Computed values

* HoTl3 (space group Pm-3m): rev-vdW-DF2+U+SOC net spin moment 1.00 Bohr magnetons per atom